Calculations on Li2MgSn (F-43m) with DFT-r2SCAN yield a density of electronic states g(E) within roughly 0.2 eV on either side of the Fermi level of 0.043 states/eV per atom.

Calculations on In4NSb3 (R3m) with DFT-r2SCAN yield a density of electronic states g(E) within roughly 0.2 eV on either side of the Fermi level of 0.154 states/eV per atom.

With DFT-r2SCAN, we obtain for MoP (P6_3/mmc) (-1% biaxial strain in the (0001) plane) a density of electronic states g(E) within roughly 0.2 eV on either side of the Fermi level of 0.405 states/eV per atom, a Fermi velocity averaged over the Fermi surface of 6.164 10⁵ m/s, an E_strained − E_unstrained of 3.558 meV/atom and a mean in-plane stress (negative in compression) of -3.651 GPa.

Calculations on Ag3Al5 (Pmmm) (on the lattice of Ag3Sn5) with AM05 yield a density of electronic states g(E) within roughly 0.2 eV on either side of the Fermi level of 0.449 states/eV per atom.